| crystal | case | theory | remark | result |
|---|---|---|---|---|
| two-atom system of uncharged P and Os in free space | lowest-energy state found, with respect to the isolated atoms | scalar-relativistic Hartree-Fock | not checked against measurements; lacks spin-orbit coupling, which matters here | two-body interaction energy at 1.5 Å separation 11.56 eV; two-body interaction energy at 1.6 Å separation 6.544 eV; two-body interaction energy at 1.8 Å separation 1.686 eV; two-body interaction energy at 2 Å separation -0.143 eV |
| two-atom system of uncharged F and Ca in free space | lowest-energy state found, with respect to the isolated atoms | scalar-relativistic PBE0 | not checked against measurements | two-body interaction energy at 0.125 Å separation 9156.6 eV; two-body interaction energy at 0.15 Å separation 6725.3 eV; two-body interaction energy at 0.2 Å separation 3922.3 eV; two-body interaction energy at 0.25 Å separation 2454.1 eV; two-body interaction energy at 0.3 Å separation 1632.2 eV; two-body interaction energy at 0.35 Å separation 1146.8 eV |
| two-atom system of uncharged H and Hf in free space | lowest-energy state found, with respect to the isolated atoms | scalar-relativistic Hartree-Fock | not checked against measurements; lacks spin-orbit coupling, which matters here | two-body interaction energy at 0.45 Å separation 172.1 eV; two-body interaction energy at 0.5 Å separation 127.3 eV; two-body interaction energy at 0.6 Å separation 72.65 eV; two-body interaction energy at 0.7 Å separation 43.16 eV; two-body interaction energy at 0.8 Å separation 26.52 eV; two-body interaction energy at 0.9 Å separation 16.57 eV |
| two-atom system of uncharged Na and Ni in free space | lowest-energy state found, with respect to the isolated atoms | scalar-relativistic Hartree-Fock | not checked against measurements | two-body interaction energy at 1.6 Å separation 5.853 eV; two-body interaction energy at 1.8 Å separation 3.705 eV; two-body interaction energy at 2 Å separation 2.533 eV; two-body interaction energy at 2.2 Å separation 1.552 eV |